Computed values

Within RPBE//rev-vdW-DF2, the reaction Rh(MeCp)(chd)* → Rh(chd)* + (MeCp)* on Rh(211) (chd: 1,3-cyclohexadiene) (remark: an adsorbate's ring lies on the surface, and has nearly left its metal; no saddle, as the path falls straight to the products) is found to have an energy of the proposed path's top above the adsorbed reactant of 0.03 eV.
Within r2SCAN+rVV10//rev-vdW-DF2, Co(CH2CHCH2)(CO)3(ads) → Co(CH2CHCH2)(CO)2(ads) + CO(ads) on CoSi(100) (Co/Si termination, Co precoverage 20.5 nm⁻²) (1.56 nm² cell) (remark: the same calculation in rev-vdW-DF2 missed its lab check on clean surfaces' barriers; the energy of spin polarization is rev-vdW-DF2's; an adsorbed state may be short-lived; it may split as it lands; the barrier may be far too high, as the top wasn't joined to the reactant; no saddle, as the path falls straight to the products; the slab's lower magnetic state isn't used) is found to have an energy of the proposed path's top above the adsorbed reactant of 0.43 eV.
Within rev-vdW-DF2, the reaction Si2H6* → 2 SiH3* on Ni/Si-terminated NiSi(111) precovered with 1.9 (EtCp) per nm² (1.54 nm² cell) (remark: this method missed its lab check on clean surfaces' barriers; the barrier may be far too high, as the top wasn't joined to the reactant; no saddle, as the path falls straight to the products) is found to have an energy of the proposed path's top above the adsorbed reactant of 0.45 eV and an energy of the proposed path's top above the separately adsorbed products of 1.83 eV.
I loss from SiH2I2* to give SiH2I* and I* on the Si-terminated (112) facet of tetragonal-phase WSi2 already carrying 8.0 Cl adatoms per nm² (1.24 nm² cell) was studied in RPBE//rev-vdW-DF2 (remark: the surface itself rearranges; the layer rearranges into a lower form than its reference; the layer has a lower arrangement that the search missed; counts from the reactant's rearranged layer; the top may be too high, as its layer is in a higher form than the reactant's; may include a further rebuilding of the surface; no saddle, and the path may rise further; the reactant is unbound in this method, so this means little), where its energy of the proposed path's top above the adsorbed reactant equals 3.81 eV.